compound, space group, system, method, remark, result
Sr2CaZn9, C2/m, "(100) surface, 4.5 Å film", r2SCAN+SOC, doubtful, D(E) averaged from about 0.2 eV below to about 0.2 eV above EF 0.697 states/eV per atom
GeC, "P2/m, #10", "neutral germanium vacancy (site 1 of 2), 32-atom cell, Ge-rich growth conditions", r2SCAN+D3(BJ), -, formation energy 2.77 eV